Crystal, Symmetry, System, measured, Functional, Remark, Magnetic moment [μB/atom]
Cd1 Cu1 O2, "R3m, #160", -0.5% uniaxial strain along [0001], -, optB86b-vdW, -, 0.00
Cs4CrO4, C2/c, -, -, r²SCAN, -, 0.22
F2 O9 Pb2 V4, "C2/m, #12", -, -, r²SCAN, -, 0.00
alpha-MnTe, P63/mmc, +1.6% biaxial strain in the (0001) plane, -, GGA-PBE, -, 0.00
RbCdCoF5, Imma, -, -, r²SCAN, -, 0.00
Hf1 Te4 V1, -, 2D form, -, HSEsol, -, 0.27
Fe1 O4 Rb1 Ti1, "Imm2, #44", -, -, PBE+U, -, 0.00
LaNi4Cu, P-6m2, "+1.5% uniaxial strain along [0001], other dimensions held", -, GGA-PBE, doubtful, 0.10
Suzuki-type Na6MnCl8, -, -, -, GGA-PBEsol, -, 0.33
Au3 Co3 In1 Sn1, "Pmm2, #25", -, -, SCAN, -, 0.67
L12 PtNi3, Pm-3m, at 8 GPa, "PtNi3 (Cu3Au type, Pm-3m) at ambient pressure: saturation moment per atom 0.415 μB (0 K, ordered state)", GGA-PBE, -, 0.59
α-iron, -, -, "saturation moment per atom 2.2 μB (bcc, 0 K)", LDA, -, 1.99
Nb1 O8 Ta2 V1, "Cmmm, #65", -, -, GGA-PBEsol, -, 0.26
Na3 O6 Sr2 V1, "Fddd, #70", -, -, r²SCAN, -, 0.00
Co4 Mn1 P4 W3, "Pm, #6", -1.6% biaxial strain in the (010) plane, -, GGA-PBEsol, -, 0.18
Co2 Fe1 Mn1, "Cmm2, #35", -, -, LDA, -, 1.76